Simulation summary

Crystal  Symmetry  System  Method  Remark  Lattice thermal conductivity at 200 K [W/(m K)]  Lattice thermal conductivity at 400 K [W/(m K)]  Lattice thermal conductivity at 600 K [W/(m K)]
zinc-blende GaAs  F-43m  interstitial P, charge -1, no free-carrier scattering, 1e20 defects/cm³  PBEsol (partly with r2SCAN force constants) + T-matrix and Boltzmann transport  the same calculation in r2SCAN missed its lab check on dopants that give free carriers; the defect's scattering is probably a little low; from a small supercell, whose images affect the defect strongly  21.4  13.0  9.39
cubic In2O3  -  carbon at an interstitial site, [defect] = 1×10²⁰ cm⁻³, q = +4, ignoring scattering from mobile carriers  PBEsol (partly with r2SCAN force constants) + T-matrix and Boltzmann transport  the same calculation in r2SCAN missed its lab check on dopants that give free carriers; the defect's scattering is probably a little low  11.4  6.46  4.76
4H-SiC  No. 186  hydrogen dopant on a carbon site, polytype 4H, site C(k), defect charge -1, H off-site after relaxation, free-carrier scattering excluded, 1E20 defects/cm3, directional avg.  r2SCAN + T-matrix and Boltzmann transport  this method missed its lab check on dopants that give free carriers; the defect's scattering is probably a little low; rough, as a distortion around the defect is nearly unstable  136  86.1  66.8
Al1 Sb1  -  hydrogen dopant on an antimony site, 1×10²⁰ cm⁻³ neutral defects, hydrogen relaxed off-site into a vacancy–interstitial-like configuration  PBEsol (partly with r2SCAN force constants) + T-matrix and Boltzmann transport  the same calculation in r2SCAN missed its lab check; rough, as an atom is too loosely held to be harmonic  8.41  5.96  4.69
cubic diamond (C)  -  iridium substitutional, [defect] = 1×10²⁰ cm⁻³, q = -1, ignoring scattering from mobile carriers  r2SCAN + T-matrix and Boltzmann transport  this method missed its lab check on dopants that give free carriers  384  352  342
wurtzite AlN  P63mc  Ce on Al's site, neutral, 1 unpaired electron, 1e20 defects/cm³, averaged over directions  r2SCAN + T-matrix and Boltzmann transport  this method missed its lab check; leaves out scattering by the defect's spin or reorientation  139  91.2  68.4
zinc-blende GaSb  F-43m  Er on Ga's site, neutral, Er relaxed off the site, like an interstitial beside a vacancy, 1e20 defects/cm³  PBEsol (partly with r2SCAN force constants) + T-matrix and Boltzmann transport  the same calculation in r2SCAN missed its lab check; from a small supercell, whose images affect the defect strongly; the host's gap nearly or wholly closes in this functional  12.7  7.67  5.58
O1 Zn1  -  carbon dopant on an oxygen site, charge state +4, off-site C (interstitial–vacancy-like), free-carrier scattering neglected, defect concentration 1×10²⁰ cm⁻³, directionally averaged  HSE06 (partly with r2SCAN force constants) + T-matrix and Boltzmann transport  the same calculation in r2SCAN missed its lab check on dopants that give free carriers; the defect's scattering is probably a little low; from a small supercell, whose images affect the defect strongly; rough, as an atom is too loosely held to be harmonic; the force constants are rough  21.0  13.8  10.4
BN  F-43m  interstitial Mo, neutral, 1e20 defects/cm³  HSE06 (partly with r2SCAN force constants) + T-matrix and Boltzmann transport  the same calculation in r2SCAN missed its lab check; from a small supercell, whose images affect the defect strongly  247  166  158
zinc-blende BP  F-43m  La on B's site, charge +1, 1 unpaired electron, La relaxed off the site, no free-carrier scattering, 1e20 defects/cm³  PBEsol (partly with r2SCAN force constants) + T-matrix and Boltzmann transport  the same calculation in r2SCAN missed its lab check on dopants that give free carriers; leaves out scattering by the defect's spin or reorientation; rough, as its electronic state depends on the k-points; sensitive to a small gap between the defect's levels  118  77.1  62.1
zinc-blende GeSi  -  iridium dopant on a silicon site, ordered approximant, net defect charge +1 e, 1×10²⁶ defects/m³, e-ph scattering omitted  PBEsol (partly with r2SCAN force constants) + T-matrix and Boltzmann transport  the same calculation in r2SCAN missed its lab check on dopants that give free carriers; from a small supercell, whose images affect the defect strongly; the real, disordered material conducts heat much less well  48.1  29.3  21.9
α-Al2O3  -  nitrogen at an interstitial site, q = +3, defect density 1×10²⁰ cm⁻³, without phonon-carrier scattering, orientational average  r2SCAN + T-matrix and Boltzmann transport  this method missed its lab check on dopants that give free carriers; the defect's scattering is probably a little low  46.9  21.2  14.6